a (1 1 0)-oriented AlNi$_{2}$Mo surface (P4/mmm) (3.8 Å film) was studied in r2SCAN+rVV10, where its E$_{vac}$ − E$_{F}$ equals 4.49 eV.